r2SCAN gives monoclinic Zr2CuP [P2_1/m] a volume of 17 Å³ per atom. r2SCAN predicts that monoclinic Ca3Au2Ga4 [C2/m] has a volume of 21 Å³ per atom. r2SCAN+U gives monoclinic cobalt dititanate [C2/c] a volume of 11 Å³ per atom. r2SCAN+rVV10 gives orthorhombic CsK2CuS2 [Pnnm] a volume of 30 Å³ per atom.